Computed values

With DFT-r2SCAN, we obtain for MgAl2PbO6 in R3 an incompressibility of 187 GPa.
Calculations on Fe6In2SnPb3 in Imm2 (at 9 GPa) with DFT (LDA) (remark: not the ground state) yield a DOS near E_F (about ±0.4 eV) of 0.779 states/eV per atom, a spin polarization around the Fermi energy of -42.03 % and a largest single-site spin moment (m_max) of 1.893 μB.